We ran HSE06+D3(BJ) on V_O near the a-HfO2/1L-WS2 interface (6.1 Å from interface 1 in a-HfO2, coordinated by 3 Hf) (remark: one site in one model; one charge is only metastable; includes a wider rearrangement of the stack; not converged with the cell's size; a lower structure may be missing; this method missed its lab check; includes rebonding) and found that its mass-weighted displacement ΔQ between the charge states (+2/0) is 28.1 amu^½ Å.

We ran r2SCAN on Te on O's site in monoclinic ZrO2 [P21/c] (on the O site with 4 Zr neighbours at a mean 2.21 Å, net spin 0 μB at charge +6 and 1 μB at charge +5) (remark: it has rearranged away from the named sites; one charge is never the lowest (negative U); an unsure charge correction) and found that its mass-weighted displacement ΔQ between the charge states (+6/+5) is 6.04 amu^½ Å and its largest displacement of an atom between the charge states (+6/+5) is 0.95 Å.

We ran HISS on P on O's site in MgO [Fm-3m] (net spin 1 μB at charge +2 and 2 μB at charge +1) (remark: one charge is never the lowest (negative U)) and found that its mass-weighted displacement ΔQ between the charge states (+2/+1) is 5.07 amu^½ Å and its largest displacement of an atom between the charge states (+2/+1) is 0.77 Å.

We ran DD-r2SCAN on an iron-for-gallium substitution (Fe_{Ga}) in monoclinic gallium oxide (Ga site with 6 O ligands, mean bond length 2.00 Å, net spin moment 5 μB when the charge is 0 and 4 μB when it is -1) (remark: this level is far from its measurements) and found that its mass-weighted displacement ΔQ between the charge states (0/-1) is 1.45 amu^½ Å and its largest displacement of an atom between the charge states (0/-1) is 0.14 Å.

We ran r2SCAN on a chlorine-for-carbon substitution (Cl_{C}) in 4H-silicon carbide (C_h site, net magnetic moment 1 μB when the charge is 0 and 0 μB when it is -1) and found that its mass-weighted displacement ΔQ between the charge states (0/-1) is 1.01 amu^½ Å and its largest displacement of an atom between the charge states (0/-1) is 0.13 Å.

We ran HISS on platinum at a substitutional site (Pt_{Si}) in silicon-I (spin state with total moment 0 μB for defect charge +2 and 1 μB for defect charge +1) and found that its mass-weighted displacement ΔQ between the charge states (+2/+1) is 2.22 amu^½ Å and its largest displacement of an atom between the charge states (+2/+1) is 0.11 Å.

When a tantalum-for-silicon substitution (Ta_{Si}) in beta-silicon nitride (spin state with total moment 0 μB for defect charge -1 and 1 μB for defect charge -2) is calculated with HSE06 (remark: the spin is unsure), the mass-weighted displacement ΔQ between the charge states (-1/-2) is 1.88 amu^½ Å and the largest displacement of an atom between the charge states (-1/-2) is 0.19 Å.

When a missing germanium atom (v_{Ge}) in zinc-blende Si0.5Ge0.5 (ordered alloy, total magnetic moment 1 μB for q = -1 and 2 μB for q = -2) is calculated with HISS (remark: the same atoms are lower as another defect; the spin is unsure), the mass-weighted displacement ΔQ between the charge states (-1/-2) is 3.57 amu^½ Å and the largest displacement of an atom between the charge states (-1/-2) is 0.23 Å.

We ran HSE06 on the gallium-hydrogen pair (Ga_{Si}–H_{i}) in α-quartz silica [P3221] (spin state with total moment 1 μB for defect charge +1 and 0 μB for defect charge 0) and found that its mass-weighted displacement ΔQ between the charge states (+1/0) is 2.22 amu^½ Å and its largest displacement of an atom between the charge states (+1/0) is 0.18 Å.

When interstitial H near the interface of Al2O3 on GaN(0001) (0.8 Å into the GaN from interface 2, the N face, (000-1), of GaN against Al2O3, bonded to 1 N at charge +1, bonded to 3 Al at charge -1) is calculated with HSE06 (remark: one site in one model; a metastable level; the H stays a proton, with its electrons on the stack's own atoms; its depth differs with its charge; this method missed its lab check; includes rebonding), the mass-weighted displacement ΔQ between the charge states (0/-1) is 6.9 amu^½ Å.

When the SiO2/4H-SiC(1-100) interface with one nearby Si atom replaced by C (1.1 Å into the 4H-SiC from interface 1, at a site bonded to 3 C + 1 O) is calculated with HSE06 (remark: one site in one model; includes a wider rearrangement of the stack; its rebonding leaves an atom further out short of a bond; this method missed its lab check; includes rebonding), the mass-weighted displacement ΔQ between the charge states (+2/0) is 11.6 amu^½ Å.

We ran DD-r2SCAN on a lanthanum-for-hafnium substitution (La_{Hf}) in monoclinic hafnium oxide [P21/c] (spin state with total moment 1 μB for defect charge 0 and 0 μB for defect charge -1) and found that its mass-weighted displacement ΔQ between the charge states (0/-1) is 3.71 amu^½ Å and its largest displacement of an atom between the charge states (0/-1) is 0.26 Å.

When the tin-vacancy pair (Sn_{Ga}–v_{Ga}) in hexagonal gallium nitride (spin state with total moment 1 μB for defect charge -1 and 0 μB for defect charge -2) is calculated with DD-r2SCAN, the mass-weighted displacement ΔQ between the charge states (-1/-2) is 1.66 amu^½ Å and the largest displacement of an atom between the charge states (-1/-2) is 0.11 Å.

We ran HISS on the tin-vacancy pair (Sn_{Ga}–v_{O}) in InGaZnO4 (IGZO) [P2/m] (cation-ordered model, O sublattice site surrounded by 1 Ga + 3 In at 2.15 Å on average, spin moment 0 μB at charge +3 and 1 μB at charge +2, higher-energy local minimum at charge +2) (remark: one charge is never the lowest (negative U); the pair isn't bound at some charges) and found that its mass-weighted displacement ΔQ between the charge states (+3/+2) is 7.33 amu^½ Å and its largest displacement of an atom between the charge states (+3/+2) is 0.57 Å.

We ran r2SCAN on ruthenium at a substitutional site (Ru_{C}) in diamond (carbon) (spin state with total moment 0 μB for defect charge 0 and 1 μB for defect charge -1) (remark: one charge would lose its carrier to a band) and found that its mass-weighted displacement ΔQ between the charge states (0/-1) is 1.45 amu^½ Å and its largest displacement of an atom between the charge states (0/-1) is 0.14 Å.

We ran HSE06 on ruthenium at a substitutional site (Ru_{Ge}) in germanium-I (spin state with total moment 0 μB for defect charge 0 and 1 μB for defect charge -1) and found that its mass-weighted displacement ΔQ between the charge states (0/-1) is 2.74 amu^½ Å and its largest displacement of an atom between the charge states (0/-1) is 0.12 Å.

We ran HSE06 on an O vacancy near the interface of amorphous Al2O3 on amorphous InGaZn4O7 (2.1 Å into the amorphous Al2O3 from interface 2, at a site bonded to 3 Al) (remark: one site in one model; one charge is only metastable; a nearby site is lower; a lower state of another sort isn't counted; not converged with the cell's size; a lower structure may be missing; this method missed its lab check; includes rebonding) and found that its mass-weighted displacement ΔQ between the charge states (+2/0) is 15.7 amu^½ Å.

When H_i point defect near the interface of a-SiO2 on a-InGaZnO4 (z = 0.6 Å into a-SiO2 (z = 0 at interface 2), nearest bonded atoms 1 O at q = +1 and 1 Si at q = -1) is calculated with HSE06 (remark: one site in one model; one charge is only metastable; its depth differs with its charge; this method missed its lab check; includes rebonding), the mass-weighted displacement ΔQ between the charge states (+1/-1) is 19.1 amu^½ Å.

We ran HSE06 on an O vacancy near the interface of a HfO2 and SiO2 bilayer on Si(001), HfO2 outermost (0.5 Å into the amorphous SiO2 from interface 2, the first interface of SiO2 with HfO2, at a site bonded to 2 Hf + 1 Si) (remark: one site in one model; the defect moves or rebonds away from this site; this method missed its lab check; includes rebonding) and found that its mass-weighted displacement ΔQ between the charge states (+2/0) is 12.6 amu^½ Å.

We ran HSE06 on missing O atom near the interface of amorphous HfO2 with amorphous In3GaZn2O8 (0.5 Å from interface 1 in a-In3GaZn2O8, coordinated by 1 Ga, 1 Hf and 1 Zn) (remark: one site in one model; the glass itself may hold the carrier; a lower structure may be missing; this method missed its lab check; includes rebonding) and found that its mass-weighted displacement ΔQ between the charge states (+2/0) is 18.0 amu^½ Å.

We ran DD-r2SCAN on a missing phosphorus atom (v_{P}) in zinc-blende indium phosphide [F-43m] (spin state with total moment 1 μB for defect charge 0 and 0 μB for defect charge -1) (remark: one charge is never the lowest (negative U)) and found that its mass-weighted displacement ΔQ between the charge states (0/-1) is 5.80 amu^½ Å and its largest displacement of an atom between the charge states (0/-1) is 0.24 Å.

When missing O atom near the interface of amorphous HfO2 with amorphous Al2O3 (0.5 Å from interface 2 in a-Al2O3, coordinated by 2 Al and 1 Hf) is calculated with HSE06 (remark: one site in one model; the glass itself may hold the carrier; this method missed its lab check; includes rebonding), the mass-weighted displacement ΔQ between the charge states (0/-2) is 12.3 amu^½ Å.

We ran r2SCAN on an interstitial gold atom (Au_{i}) in alpha-alumina [R-3c] (N↑ − N↓ equivalent to 0 μB at q = +1 and 1 μB at q = 0, higher-lying local minimum at q = 0) (remark: one charge is never the lowest (negative U); it has rearranged away from the named sites) and found that its mass-weighted displacement ΔQ between the charge states (+1/0) is 4.63 amu^½ Å and its largest displacement of an atom between the charge states (+1/0) is 0.43 Å.

When interstitial H near the interface of SiO2 on Si0.5Ge0.5(001) strained to Si (0.4 Å into the amorphous SiO2 from interface 1, bonded to 1 Si at charge +1, bonded to 1 Si at charge -1) is calculated with HSE06 (remark: one site in one model; includes a wider rearrangement of the stack; this method missed its lab check; includes rebonding), the mass-weighted displacement ΔQ between the charge states (+1/-1) is 9.0 amu^½ Å.